First-principles data

crystal & case & theory & remark & result \\
\hline
clean Ru(0001) & reaction AlH3(NMe3) → AlH2(NMe3)* + H* (AlH3(NMe3) = trihydrido(trimethylamine)aluminium) at a full inhibitor layer of butanethiol (bound by BuSH → C4H9S* + ½ H2; 5.7 per nm²), less one molecule per cell,, at a gas pressure of 10 Pa, in a 1.57 nm² simulation cell & transition-state theory on rev-vdW-DF2//r2SCAN+rVV10 & not checked against measurements; from a constrained structure, not a true saddle; other bonds change too; the top may be a constrained point on the way into the layer; with estimated vibrations & log10(r_net / s⁻¹) per site at 150 °C, competing reactions neglected -2.0; log10(r_net / s⁻¹) per site at 250 °C, competing reactions neglected -1.7; log10(r_net / s⁻¹) per site at 350 °C, competing reactions neglected -1.4 \\
clean W(110) & reaction WF6 → WF5* + F* at a full inhibitor layer of aniline (bound by aniline → C6H6N* + ½ H2; 2.7 per nm²), less one molecule per cell,, 1.48 nm² surface unit cell & optB88-vdW//r2SCAN+rVV10 & not checked against measurements & ETS − E(separated reactants) -2.91 eV; activation energy from the adsorbed state 0.13 eV; transition-state destabilization by the inhibitor (positive if raised), inhibited minus uninhibited surface at their respective best sites -1.26 eV; adsorbed-product state energy with respect to the isolated reactants -3.04 eV \\
TiN (100), bare & reaction [CH3O3S]* + Ru(EtCp)2 → EtCp* + [CH3O3S]Ru(EtCp)* (Ru(EtCp)2 = bis(ethylcyclopentadienyl)ruthenium) at a full inhibitor layer of methanesulfonic acid (bound by MeSO3H → CH3SO3* + ½ H2; 5.6 per nm²), less one molecule per cell,, at a gas pressure of 10 Pa, in a 1.78 nm² simulation cell & transition-state theory on rev-vdW-DF2//r2SCAN+rVV10 & not checked against measurements; a lower path may exist; from a constrained structure, not a true saddle; with estimated vibrations & activation energy of the reaction from the adsorbed state, from the local Arrhenius slope at 250 °C 7.31 eV; lg(k/s⁻¹) for the reaction starting from the adsorbed state, 250 °C -57.0; log10 of the reactive sticking probability at 250 °C -69.3 \\
clean Cu(111) & reaction Ru(dmpd)2 → Ru(dmpd)* + dmpd* (Ru(dmpd)2 = bis(2,4-dimethylpentadienyl)ruthenium) at a full inhibitor layer of butanethiol (bound by BuSH → C4H9S* + ½ H2; 6.1 per nm²), 1.48 nm² surface unit cell & rev-vdW-DF2//r2SCAN+rVV10 & not checked against measurements; a surface atom is drawn up, over an unknown barrier; from a constrained structure, not a true saddle & ETS − E(separated reactants) 3.87 eV; activation energy from the adsorbed state 4.25 eV; transition-state destabilization by the inhibitor (positive if raised), inhibited minus uninhibited surface at their respective best sites 2.97 eV \\
OH-terminated amorphous SiO2 (4.1 OH nm⁻²) & tricarbonyl(trimethylenemethane)ruthenium adsorbed on a full inhibitor layer of phenylphosphonic acid (bound by PhPO3H2 + OH* → PC6H6O3* + H2O; 3.4 per nm²), 1.45 nm² surface unit cell & transition-state theory on rev-vdW-DF2//r2SCAN+rVV10 & not checked against measurements; one patch of a glass that a learned potential made; the slab has a lower form; with estimated vibrations & log10[k_des,mol (s⁻¹)] at 150 °C 12.9 \\
amorphous HfO2 with 6.7 OH per nm² & reaction Hf(NEtMe)4 → HfC12H32N4(H)* (in which the surface's O-H bond parts, with what it took from the surface in brackets; Hf(NEtMe)4 = tetrakis(ethylmethylamido)hafnium) at a full inhibitor layer of acetylacetone (enol) (bound by Hacac + OH* → C5H7O2* + H2O; 3.3 per nm²), 1.19 nm² cell, gas at 10 Pa & transition-state theory on r2SCAN+rVV10 & not checked against measurements; a product has no bond to the surface, and might desorb; crowded by its periodic images; one patch of a glass that a learned potential made; the product can fall back, so it assumes a further step that takes 1 s; with estimated vibrations & log10(r_net / s⁻¹) per site at 150 °C, competing reactions neglected -25.8; log10(r_net / s⁻¹) per site at 250 °C, competing reactions neglected -24.4; log10(r_net / s⁻¹) per site at 350 °C, competing reactions neglected -23.4 \\